PBEsol on HSE06 geometries predicts that O-site F in monoclinic HfO2 (charge 0, spin 1/2, on the O site with 3 Hf at a mean 2.08 Å, about C1 symmetry, nucleus: Hf with 7 O at 2.05 to 2.24 Å, 3.38 Å from the atom with the most spin) (remark: hardly checked against measurements for such a metal; the orbital term is left out, and may be large; the isotropic part lacks core polarization) has an isotropic hyperfine coupling constant of ¹⁷⁷Hf of 16.5 MHz and a ¹⁷⁷Hf dipolar HFC A_dip (A∥ = A_iso + 2A_dip) of -1.16 MHz.